Compound & Case & Theory & Remark & Thermodynamically stable charge state for all Fermi levels in the gap of amorphous Si$_{3}$N$_{4}$ [e] \\
\hline
O vacancy near the interface of SiO2 on Si3N4 (model 2) & 5.4 Å into the amorphous SiO2 from interface 1, at a site bonded to 2 Si & TASK & one site in one model; shallow levels aren't counted & 0.00 \\